- Sn2Cu2MnTi (P3m1): r2SCAN net moment 0.8 μB/atom
- CoLa (R-3m): r2SCAN net moment 1.0 μB/atom
- gadolinium(II) chloride (P2/c): r²SCAN+rVV10 net moment 0.0 μB/atom
- Li2TcCl6 (P-31m): r2SCAN net moment 0.0 μB/atom
- As3POS5 (Cm): r²SCAN+D4 net moment 0.0 μB/atom
- Au4KSi (Cmcm): r2SCAN net moment 0.0 μB/atom
- AlCo2LiO4 (P-42m): r²SCAN+U net moment 0.0 μB/atom
- ordered LaMnGe1.5Si0.5 (I-4m2): r2SCAN net moment 0.0 μB/atom
- RuNiOF6 (Cm): r²SCAN+U (remark: the magnetic order is undecided) net moment 0.1 μB/atom
- zeta-Fe2N-type tungsten hemicarbide: r2SCAN net moment 0.0 μB/atom
- Al8Fe4Zr (I4/mmm): r2SCAN net moment 0.5 μB/atom
- DyAsO4 (I41/amd): PBE (remark: 4f moments left out) net moment 0.0 μB/atom
- AlZr3O3N3 (R-3): r2SCAN net moment 0.0 μB/atom
- AlCu4Zr (F-43m): r2SCAN net moment 0.0 μB/atom
- ordered Rb0.5K0.5AuS3 (C2): r²SCAN+rVV10 net moment 0.0 μB/atom
- NbMnCl6 (R3): r²SCAN+U+rVV10 (remark: the magnetic order is undecided) net moment 0.5 μB/atom
- Zn2CuPt2Pd (P4/mmm): r2SCAN net moment 0.0 μB/atom
- Cr2ThSi2O8 (P422): r²SCAN+U net moment 0.0 μB/atom
- mercury(II) sulfate (Pmn21): PBE net moment 0.0 μB/atom
- NbAcO4 (Cmc21): HSE06 net moment 0.0 μB/atom
- Hg3Tl2Se3S (Cc): HSE06+D3 net moment 0.0 μB/atom
- CrAs2O7 (P-1): r²SCAN+U net moment 0.2 μB/atom
- ZnCuKS2 (I-4m2): r²SCAN+rVV10 net moment 0.0 μB/atom
- Bi2SF4 (R-3m): r²SCAN+rVV10 net moment 0.0 μB/atom